Computed values

Formula, Symmetry, System, Method, Result
Pt5Cu3, R-3m, -, r2SCAN meta-GGA, atomic volume 14 Å³ per atom
dizinc titanate, "P4322, #95", interstitial sulfur atom, "r2SCAN, against HSE06's band edges", depth of the donor charge transition level from the CBM 1.95 eV; acceptor CTL w.r.t. VBM 3.44 eV; depth of the defect's deepest level from the nearer band edge 1.95 eV